Simulation summary

According to LDA, rhombohedral Cd₃Zn₂S₂Te₃(112̄0) surface (R3m) (4.3 Å film) has a computed minimum vertical band gap of 2.236 eV.
According to HSE06, tetragonal Ti₂PtSi₂ (P4/mbm) has an elastic stiffness coefficient c33 of 226.4 GPa, an elastic stiffness coefficient c44 of 123.7 GPa, a Poisson's ratio from the Hill-averaged bulk and shear moduli of 0.265, an aggregate compressional wave velocity V_P of 6.435 km/s, a polycrystalline transverse sound velocity of 3.639 km/s and an elastic-constant Debye temperature T_D of 493.8 K.
According to LDA, Hf(Nb) (3-fold site) in hexagonal Nb₃GaC₂ (P6₃/mmc) (1 in 24) has a density of states within about 0.4 eV of the Fermi energy of 0.330 states/eV per atom.
According to HISS+SOC, tetragonal LaAu₂GaSn(100) surface (P4/nmm) (9.1 Å film) (remark: doubtful: it includes the strain energy of another functional's geometry) has a γ_surf of 1.11 J/m².
At the r2SCAN level, cubic Cr₁₂SnSi₃ (Fm3̄) shows a density of 7.267 g/cm^3, an a of 9.109 angstrom, an average bond length from Si to its 12 closest atoms of 2.516 angstrom and an average bond length from Sn to its 12 closest atoms of 2.641 angstrom.
At the r2SCAN level, orthorhombic Ag₂AuCu₅ (Cmmm) shows a density of states within about 0.4 eV of the Fermi energy of 0.263 states/eV per atom and an Au₃Cu₅–Ag₃Cu₅ mixing energy (Cmmm endmembers as reference) of -0.970 meV per atom.
According to OFR2, TiCu2Ag2Al (Amm2) (remark: doubtful: it includes the strain energy of another functional's geometry) has a formation energy from the elements of -0.09 eV per atom.
At the PBEsol level, Si substituting for Ga in NaGaTe2 (I-42d) (1 in 8) (remark: doubtful: the moment doesn't fit the electron count, so bands are partly filled on this k-mesh) shows a net spin magnetic moment per cell of 0.704 Bohr magnetons and a max. atomic spin moment m_s of 0.110 Bohr magnetons.
At the PBEsol+DMFT level, monoclinic PdCoSb₄ (P2₁/c) shows a largest screened d-shell local moment in the paramagnetic phase of 0.093 Bohr magnetons, a largest instantaneous d-electron local moment of 1.348 Bohr magnetons and an effective mass enhancement of 1.095.
At the HSE06 level, orthorhombic Ti₅In (Amm2) (remark: doubtful: it includes the strain energy of another functional's geometry) shows a formation energy from the elements of -0.04 eV per atom.
According to TASK, the (101) surface of Pb2SeTe (I41/amd) (11.2 Å film) has an ionization potential of 4.55 eV.
According to MACE-MPA-0 (machine-learned potential), monoclinic Cu₂AgAuGa₄O₈ (C2/m) has a polycrystalline transverse sound velocity of 2.545 km/s and an elastic-constant Debye temperature T_D of 371.1 K.
According to GW (G0W0@PBE), SnGeC2 (P-4m2) has a computed band gap of 1.76 eV.
At the mBEEF level, monoclinic Cr₈C₇P (C2) shows a density of states within about 0.4 eV of the Fermi energy of 0.570 states/eV per atom.
According to PET-OMat-S (machine-learned potential), cubic Ba₂TiSnO₆ (Fm3̄m) has an elastic-constant Debye temperature T_D of 512.9 K.
According to SevenNet-0+D3(BJ) (machine-learned potential), tetragonal Hg₄ZnS₅(100) surface (I4̄m2) (6.1 Å film) has a γ_surf of 0.42 J/m².